A Se atom occupying a F lattice site (SeF) in sellaite (magnesium fluoride) was studied in HSE06, where its nearest-neighbor Se-F distance (charge state +2) equals 1.96 Å, its off-center distance of the Se dopant, charge state +2 equals 1.46 Å, its nearest-neighbor Se-F distance (charge state +1) equals 2.43 Å, its off-center distance of the Se dopant, charge state +1 equals 0.68 Å, its nearest-neighbor Se-Mg distance (charge state 0) equals 2.35 Å and its off-center distance of the Se dopant, charge state 0 equals 0.13 Å.